| Crystal | Space group | Case | Theory | Result | experiment |
|---|---|---|---|---|---|
| ordered W0.5Mo0.5S1.5Se0.5 | - | ultrathin sheet | DFT-PBEsol | calculated bandgap energy 1.8 eV | - |
| fluorite PrO2 | Fm-3m | at 4 GPa | DFT-PBEsol | density of states N(E) averaged over approximately E_F ± 0.2 eV 2.547 states/eV per atom; average v_F 0.476 10⁵ m/s; spin polarization near E_F 100 %; largest single-site spin moment (m_max) 1.115 μB | PrO2 (Fm-3m) at ambient pressure: ordered moment = 0.6 μB (for Pr, low temperature, approximate value) |